Computed values

Within DFT-HSE06, a Be-on-Y substitution in Al3YN4 (Cm) (atomically ordered alloy) is found to have a r_min(Be–N), charge state q = +1 of 1.75 Å, a Be displacement from the ideal lattice site, charge state +1 of 0.36 Å, a r_min(Be–N), charge state q = -1 of 1.77 Å and a Be displacement from the ideal lattice site, charge state -1 of 0.07 Å.